{"formula": "PdBiLaS₅", "sg": "Pc, no. 7", "xc": "r²SCAN+rVV10", "ρ [g/cm³]": 5.82, "energy relative to the most stable decomposition products [meV/atom]": 52, "cohesive energy of the solid [eV/atom]": 4.36}
{"formula": "Rh₂Co", "sg": "R3̄m, no. 166", "xc": "r2SCAN meta-GGA", "ρ [g/cm³]": 11.34, "energy relative to the most stable decomposition products [meV/atom]": 53, "cohesive energy of the solid [eV/atom]": 5.17, "DOS at the Fermi level [per eV per atom]": 0.93}
{"formula": "Al₃Co₂", "sg": "I4/mmm, no. 139", "xc": "r2SCAN meta-GGA", "ρ [g/cm³]": 5.42, "energy relative to the most stable decomposition products [meV/atom]": 19, "cohesive energy of the solid [eV/atom]": 4.50, "DOS at the Fermi level [per eV per atom]": 0.24}
{"formula": "PaIr3B2", "sg": "P6/mmm", "xc": "DFT (PBEsol)", "ρ [g/cm³]": 17.28, "DOS at the Fermi level [per eV per atom]": 0.54}
{"formula": "GaInFeYN₄", "sg": "Pca2₁, no. 29", "xc": "r2SCAN meta-GGA", "ρ [g/cm³]": 5.81, "energy relative to the most stable decomposition products [meV/atom]": 74, "cohesive energy of the solid [eV/atom]": 4.79}
{"formula": "TiGaAuS₄", "sg": "P2₁/c, no. 14", "xc": "r²SCAN+rVV10", "ρ [g/cm³]": 4.95, "energy relative to the most stable decomposition products [meV/atom]": 12, "cohesive energy of the solid [eV/atom]": 4.38, "DOS at the Fermi level [per eV per atom]": 0.06}
{"formula": "HfCrNSe₂", "sg": "P321, no. 150", "xc": "r²SCAN+rVV10", "ρ [g/cm³]": 7.74, "energy relative to the most stable decomposition products [meV/atom]": 52, "cohesive energy of the solid [eV/atom]": 5.47, "DOS at the Fermi level [per eV per atom]": 0.16}
{"formula": "MoCrO₄", "sg": "Cmmm, no. 65", "xc": "r²SCAN+U", "ρ [g/cm³]": 5.54}
{"formula": "Lu3Co2Si3", "sg": "Cmcm", "xc": "r2SCAN meta-GGA", "ρ [g/cm³]": 8.92, "cohesive energy of the solid [eV/atom]": 5.32, "DOS at the Fermi level [per eV per atom]": 0.341}
{"formula": "In₂B", "sg": "P2₁/m, no. 11", "xc": "DFT (PBEsol)", "ρ [g/cm³]": 6.70, "DOS at the Fermi level [per eV per atom]": 0.33}
{"formula": "CoMn₂Y", "sg": "Pnma, no. 62", "xc": "r2SCAN meta-GGA", "ρ [g/cm³]": 6.10, "energy relative to the most stable decomposition products [meV/atom]": 120, "cohesive energy of the solid [eV/atom]": 3.88, "DOS at the Fermi level [per eV per atom]": 0.65}
{"formula": "MoAl₂GaTe₆", "sg": "P1, no. 1", "xc": "r²SCAN+rVV10", "ρ [g/cm³]": 5.45, "energy relative to the most stable decomposition products [meV/atom]": 38, "cohesive energy of the solid [eV/atom]": 3.55}